Simulation summary

crystal; space group; case; method; remark; result
organosilica glass (SiCOH) with Si:CH3 = 3:1 (model composition Si30C10O55H30); -; one NO molecule, lowest-energy solute site in one amorphous cell, centred 2.2 Å from the nearest atom of the solute-free host, minimum solute–host separation r(O–H) = 2.57 Å; rev-vdW-DF2 on r²SCAN+rVV10 geometries; "not checked against measurements; the glass is a bond-switching model; the search can miss sites where the gas takes an electron or reacts; a lower site may be missing"; incorporation energy relative to the isolated gas species (negative if bound) -0.23 eV
hcp Re; P6_3/mmc, no. 194; cell and coordinates from the r²SCAN meta-GGA; r²SCAN with spin–orbit coupling; the lattice has imaginary phonons at 295 K in one or more functionals; "G/A (ballistic) across (0001) 1.03 ×10¹⁵ S/m²; G/A (ballistic) across (10-10) 0.918 ×10¹⁵ S/m²; G/A (ballistic) across (11-20) 0.917 ×10¹⁵ S/m²; G/A (ballistic) across (10-11) 0.938 ×10¹⁵ S/m²"
otherwise clean GaAs(001)-c(4×4)β; -; reaction Cl* → Cl(g) (desorption of a radical) at a surface As atom, a neighbouring As bears nothing, the dimer is the middle one of its block, 1.28 nm² cell; r²SCAN+rVV10; the surface rearranged as it relaxed; length of the As-Cl bond before it breaks 2.23 Å
reaction Ni(tmeda)Cl2* → Ni(CH3N(CH3)CH2CHN(CH3)CH3)Cl2* + H* on Al/Ni-terminated NiAl(110) precovered with 6.1 Cl per nm²; -; 1.64 nm² cell, tmeda: tetramethylethylenediamine; optB88-vdW//rev-vdW-DF2; "the same calculation in rev-vdW-DF2 missed its lab check on clean surfaces' barriers; the layer rearranges into a higher form than its reference, and a lower one may exist; the search may have missed a lower arrangement of the layer"; "transition-state energy relative to the adsorbed reactant 2.38 eV; transition-state energy relative to the gas-phase reactant 0.29 eV; coverage-induced shift of the transition-state energy from its clean-surface value, both relative to the gas phase -0.22 eV"
CH3CC adsorbed on Ru(0001) with a precoverage of 2.0 CN nm⁻²; -; surface cell area 1.02 nm²; rev-vdW-DF2; -; "total net Bader charge summed over the adsorbate atoms -0.66 e; adsorption-induced work function shift Δφ -0.42 eV; highest harmonic vibrational frequency of the adsorbate 3014 1/cm"
Cl + Rh system (two neutral atoms in free space); -; classical trajectories on the repulsive branch of the lowest potential curve found, Cl impinging on stationary Rh, laboratory impact energy; scalar-relativistic r²SCAN; not checked against measurements; "nuclear stopping cross section per target atom at a projectile energy of 134 eV 189 eV Å²; nuclear stopping cross section per target atom at a projectile energy of 403 eV 361 eV Å²; nuclear stopping cross section per target atom at a projectile energy of 1344 eV 641 eV Å²; nuclear stopping cross section per target atom at a projectile energy of 4033 eV 936 eV Å²"
InGaZnO4; P2/m, no. 10; defect pair of substitutional N on the O site and the F interstitial (N_O–F_i), ordered cations, ground-state configuration in each charge state; DFT (r2SCAN); "the pair may not be bound; its two charges lie on unlike sites or axes; not checked against measurements"; "E(1-/2-) - E_VBM 1.67 eV; ∂(ε(-1/-2) − E_VBM)/∂P -2 meV/GPa; shift per unit pressure of the (-1/-2) trap depth measured from the conduction band edge, E_C − E_T 22 meV/GPa"
Al(CH3)3Cl* → Al(CH3)2Cl* + CH3* on Al-terminated θ-CuAl2(001); -; -; RPBE//rev-vdW-DF2; this method puts whole depositions too far uphill; reaction energy relative to isolated adsorbed species, without coadsorbate interactions -0.48 eV
Si(NH2)3-N(SiH3)2 + 2 HF reaction in water (Si–N cleavage, silicon nitride cluster model); -; 1 M pre-complexed etchant, +3 explicit H2O, associative route; PBE0-D3(BJ)/SMD//B3LYP-D4; "this method missed its lab check; probably overstates the barrier, as another protonated group would leave first; another path, with a much lower barrier, may be taken instead; ωB97M-V's Si-N barriers are far below those from measured etch rates"; "Δ‡G at 25 °C (greatest increase from the reactants or any preceding local minimum) 73.5 kJ/mol; log10 k (Eyring, per bond, k in s⁻¹, 25 °C, 1 M preassociated etchant) -0.1"
vacant O site with H and F introduced, near the interface of amorphous Al2O3 on amorphous InGaZnO4; -; depth in a-InGaZnO4 = 6.4 Å, relative to interface 1; HISS; "one site in one model; shallow levels aren't counted"; stable defect charge from VBM to CBM of amorphous InGaZnO4 2 e
[ZrF3(H2O)5]⁺ + F⁻ ⇌ [ZrF4(H2O)4] + H2O in water; -; -; DLPNO-CCSD(T)/CBS//B3LYP-D4 plus ωB97M-V/SMD solvation with no outer waters; "the same calculation in ωB97M-V/SMD missed its lab check; the method's mean absolute error on like measurements is 9.5 log units"; common logarithm of the equilibrium binding constant at 25 °C 23.7
amorphous HfO2 on amorphous SiO2; -; model's 2 O atoms bonded to two Hf in the amorphous HfO2 in a stack; PBEsol on HSE06 geometries; "atoms' shifts narrowly missed their lab check; one small model of the interface"; "average initial-state O 1s core-level shift relative to the mean binding energy inside the amorphous HfO2 -0.42 eV; initial-state O 1s XPS shift (minimum, referenced to the average peak position inside the amorphous HfO2 film) -0.62 eV; upper end of the range of initial-state O 1s binding-energy shifts from the average line inside the a-HfO2 -0.21 eV"
bcc Nb Σ3[1-10](552)/(112) ATGB; -; -; LAK + Landauer transport; the same calculation in r2SCAN missed its lab check; "areal resistance 0.538 fΩ m²; average electron reflection coefficient, incident from the (552) grain 49.5 %; average electron reflection coefficient, incident from the (112) grain 50.1 %; areal Landauer conductance 0.9271 ×10¹⁵ S/m²"
single iridium adatom on a suspended pristine graphene membrane; -; -; rev-vdW-DF2 on r²SCAN+rVV10 geometries; not checked against measurements; penetration barrier through the sheet from the landing site 6.61 eV
splitting of Mo(CH2CHCHCH2)(CH2CHCHCH)* into co-products Mo(CH2CHCHCH2)* and CH2CHCHCH* on the (110) face of molybdenum; -; -; harmonic transition-state theory on rev-vdW-DF2; this method missed its lab check on barriers; "log10 of the forward rate constant in s⁻¹ at 200 °C 3.7; log10 of the forward rate constant in s⁻¹ at 300 °C 5.2; log10 of the forward rate constant in s⁻¹ at 400 °C 6.3; log10 of the backward rate constant in site⁻¹ s⁻¹ at 300 °C and unit coverages 3.9"
an O vacancy near the interface of nitrided SiO2 on the polar faces of 4H-SiC; -; 3.0 Å into the amorphous SiO2 from interface 1, the Si face, (0001), of 4H-SiC against nitrided SiO2, at a site bonded to 2 Si; hybrid DFT (HSE06); "one site in one model; a lower state of another sort isn't counted; this method missed its lab check"; disproportionation energy U_eff for 2 D^q → D^(q+1) + D^(q−1), q = +1 -0.77 eV